{"compound": "4H-SiC", "space_group": "P63mc", "system": "Sc on Si's site next to interstitial F, 4H polytype, charge -1, spin 1/2, on the quasi-cubic site of Si, about C1 symmetry, nucleus: C with 4 Si at 1.87 to 1.90 Å, 2.69 Å from the atom with the most spin", "method": "HSE06", "remark": "this charge is never the stable one", "A_iso(¹³C) [MHz]": 33.3, "anisotropic ¹³C HFC A_aniso (A∥ = A_iso + 2A_aniso) [MHz]": 9.22, "N↑ − N↓ in the atom's Voronoi cell [electrons]": 0.086, "site-projected net spin of s character (PAW sphere) [electrons]": 0.006, "site-projected net spin of p character (PAW sphere) [electrons]": 0.049}
{"compound": "C", "space_group": "Fd-3m", "system": "Hf on C's site, charge -1, spin 1/2, about D2d symmetry, nucleus: C with 4 C at 1.54 to 1.55 Å, 4.37 Å from the atom with the most spin, mean of 8 alike", "method": "r²SCAN on HSE06 geometries", "remark": "in a test radical the isotropic part was over 25% off the all-electron value", "A_iso(¹³C) [MHz]": 7.54, "anisotropic ¹³C HFC A_aniso (A∥ = A_iso + 2A_aniso) [MHz]": 0.53}